Calculated properties

When face-centered cubic metallic silver (P = 1.5 GPa) is calculated with SCC-DFTB (tight binding), the density of states within about 0.2 eV of the Fermi energy is 0.333 states/eV per atom and the average Fermi velocity is 11.74 10⁵ m/s. We ran PBEsol on Pt [Fm-3m] and found that its density of states within about 0.2 eV of the Fermi energy is 1.804 states/eV per atom, its average Fermi velocity is 4.308 10⁵ m/s, its shear modulus (VRH average) is 63.87 GPa, its modulus of elasticity (Hill average) is 178.2 GPa, its elastic constant C<sub>12</sub> is 251.8 GPa and its elastic constant C<sub>44</sub> is 76.35 GPa. Measurements on it find a shear modulus of 60.9 GPa (fcc, 298 K, annealed), a Young's modulus of 171 GPa (298 K, commercially pure), a C12 of 250.7 GPa (cubic, single crystal) and a C44 of 76.5 GPa (fcc). When SrPd<sub>2</sub>As<sub>2</sub> [I4/mmm, No. 139] (under biaxial strain of +3% in the (001) plane, other dimensions fixed) is calculated with r2SCAN (remark: doubtful: the k-mesh, or the interpolation on it, may be too coarse), the density of states within about 0.2 eV of the Fermi energy is 0.407 states/eV per atom. When IrNiSi<sub>2</sub> [Pmn2<sub>1</sub>, No. 31] is calculated with optB88-vdW, the density of states within about 0.2 eV of the Fermi energy is 0.196 states/eV per atom. We ran PBEsol on Ni<sub>3</sub>Cu<sub>3</sub>Sn<sub>2</sub> [R-3m, No. 166] (P = 15 GPa) and found that its density of states within about 0.2 eV of the Fermi energy is 0.422 states/eV per atom. When SnS<sub>2</sub> (stannic sulfide) [P6<sub>3</sub>/mmc, No. 194] is calculated with PBE+D3(BJ)+SOC (remark: doubtful), the density of states within about 0.2 eV of the Fermi energy is 0.138 states/eV per atom. When 4H-copper is calculated with AM05, the density of states within about 0.2 eV of the Fermi energy is 0.313 states/eV per atom and the average Fermi velocity is 9.646 10⁵ m/s. We ran PBE on YTiO3 [Pm-3m] (on the lattice of YAlO3) and found that its density of states within about 0.2 eV of the Fermi energy is 0.315 states/eV per atom. When a 2D sheet of NbWS<sub>2</sub>Se<sub>2</sub> is calculated with rSCAN, the density of states within about 0.2 eV of the Fermi energy is 0.561 states/eV per atom. We ran vdW-DF-cx on 1T-PtSe2 [P-3m1] (-3% biaxial strain in the (0001) plane, other dimensions held) and found that its density of states within about 0.2 eV of the Fermi energy is 0.261 states/eV per atom, its average Fermi velocity is 4.856 10⁵ m/s, its elastic strain energy is 30.49 meV per atom and its average in-plane normal stress (+ tensile, − compressive) is -8.493 GPa. When Th<sub>3</sub>Al<sub>2</sub> [P4/mbm, No. 127] ((001)-plane biaxial strain: +1.5%) is calculated with PBEsol, the density of states within about 0.2 eV of the Fermi energy is 1.159 states/eV per atom, the elastic strain energy is 4.702 meV per atom and the average in-plane normal stress (+ tensile, − compressive) is 1.952 GPa. When Ca2FeCoO6 [Fm-3m] is calculated with r2SCAN, the density of states within about 0.2 eV of the Fermi energy is 0.389 states/eV per atom, the degree of spin polarisation around E<sub>F</sub> is -65.59 % and the largest local spin magnetic moment μ<sub>spin</sub> is 2.951 μB.